Simulation summary

When alpha-C3Mg2 (-1.2% biaxial strain parallel to (001)) is calculated with GGA-PBEsol, the static dielectric constant ε_0 is 10. We ran r2SCAN+D3(BJ) on orthorhombic FH3K2Mg (space group Immm, #71) and found that its static dielectric constant ε_0 is 7. We ran r²SCAN on Cu3TaS2Te2 (space group Cmm2) (+1.5% uniaxial strain along [010]) and found that its static dielectric constant ε_0 is 7. When rhombohedral S3Sc2 (space group R-3, #148) (P = 2 GPa) is calculated with r2SCAN+D3(BJ), the static dielectric constant ε_0 is 18. When Na2LiInBr4Cl2 (space group P1) is calculated with r²SCAN, the static dielectric constant ε_0 is 7. We ran GGA-PBEsol on Sc2S2Te (space group Immm) (+4.5% biaxial strain in the (100) plane) (remark: doubtful) and found that its static dielectric constant ε_0 is 25. We ran GGA-PBEsol on KZrO3 (space group C2/m) and found that its static dielectric constant ε_0 is 13. When triclinic F6HSiTl (space group P1, #1) is calculated with GGA-PBEsol, the static dielectric constant ε_0 is 7. We ran GGA-PBEsol on monoclinic Br4ClIn3Na2 (space group C2/m, #12) and found that its static dielectric constant ε_0 is 19. When hexagonal AlAsCaO (space group P6_3mc, #186) is calculated with GGA-PBEsol, the static dielectric constant ε_0 is 13. We ran GGA-PBEsol on Ca2SnTe3 (space group P-3m1) (remark: doubtful) and found that its static dielectric constant ε_0 is 25. We ran GGA-PBEsol on Mg2Zn2STe3 (space group Pmm2) (remark: doubtful) and found that its static dielectric constant ε_0 is 10.